Computed values

Formula  Space group  System  Method  Result
zinc-blende InP  F-43m  O on P's site next to P on In's site  r²SCAN  binding energy (positive if they attract) (O_P(+1) + P_In(+2) → O_P–P_In(+3)) 0.04 eV; binding energy (positive if they attract) (O_P(+1) + P_In(0) → O_P–P_In(+1)) 1.88 eV
Ca₄(CN₂)N₂  Pnma  native N interstitial  r²SCAN with HSE06 band edges  emission width at 300 K (hole capture at charge -1) 0.61 eV